Calculated properties

1. Nb2PdNiZn2In2 (space group P-4m2): MACE-MPA-0 (machine-learned potential) (remark: doubtful: it relaxed to a cell whose proportions differ from the given one's by over 8%; without LO-TO splitting) ω_max(Γ) 224 1/cm